{"formula": "CaB2C2", "sg": "Pnnm", "xc": "MACE-MPA-0 (machine-learned potential)", "mean atomic volume [A^3/atom]": 11.1}
{"formula": "Pb2LaNbO6", "sg": "I4/m", "xc": "DFT-PBEsol", "mean atomic volume [A^3/atom]": 15.1}
{"formula": "InGa4As5", "sg": "R3m", "xc": "DFT-HSE06", "ΔEf [eV atom⁻¹]": -0.43}
{"formula": "AuCu3-type LaPb3", "xc": "PET-OMAD-S (machine-learned potential)", "longitudinal sound speed in the polycrystalline material [km/s]": 2.291, "transverse acoustic velocity vT in polycrystalline form [km/s]": 0.902, "Debye temperature derived from elastic moduli [K]": 98.51}
{"formula": "Sr3CaPt4Ga2", "sg": "C2", "xc": "DFT-PBEsol", "compression modulus [GPa]": 77}
{"formula": "MgTiAuLi", "sg": "F-43m", "xc": "DFT-HSE06", "calculated minimum direct band gap [eV]": 0.989}
{"formula": "Sn2GeSe3", "sg": "P3m1", "case": "+1.6% biaxial strain in the (11-20) plane", "xc": "DFT-PBEsol", "mean atomic volume [A^3/atom]": 25.3}
{"formula": "AgCd2GaSe4", "sg": "I-42m", "xc": "r²SCAN+D3(BJ)-ATM", "remark": "doubtful", "relative permittivity εr (electronic contribution, averaged over directions)": 7.083, "static refractive index n(0) averaged over directions": 2.662}